| crystal | symmetry | system | method | result |
|---|---|---|---|---|
| CrIr2Rh | P4/mmm, tetragonal | - | PBEsol | DOS within ~0.2 eV of EF 0.754 states/eV per atom; average electron speed at the Fermi level 5.309 10⁵ m/s; spin polarisation in the vicinity of the Fermi level 42.17 %; maximum local spin moment 1.612 μB |
| Ti4GaC3 MAX phase | - | +2% (0001) biaxial strain | r²SCAN | mean atomic volume 12 A^3/atom |
| Ni6BBi2 | Fm-3m, cubic | - | TM | mean atomic volume 13 A^3/atom |
| MoAu5 | P-62m, hexagonal | +1% (0001) biaxial strain | r²SCAN | DOS within ~0.2 eV of EF 0.458 states/eV per atom; spin polarisation in the vicinity of the Fermi level 9.36 %; maximum local spin moment 1.196 μB; energy difference ΔE with respect to the unstrained lattice 3.071 meV per atom; direction-averaged in-plane stress σip (positive for tension) 2.456 GPa |